{"formula": "monoclinic As3PTe6", "sg": "No. 6", "xc": "PET-OMat-S+D3(BJ) (machine-learned potential)", "V/N [A^3/atom]": 26.6}